RPBE//rev-vdW-DF2 gives the loss of one H atom from adsorbed MoH(CO)3 to the Mo(110) surface, leaving Mo(CO)3* and H* an E_a from the adsorbed reactant of 0.28 eV.
optB88-vdW//rev-vdW-DF2 gives CH2NH* → CH2* + NH* on Ru(10-15) (remark: the same calculation in rev-vdW-DF2 missed its lab check) an E_a from the adsorbed reactant of 1.26 eV and a TS energy vs. gas-phase reactant of -1.03 eV.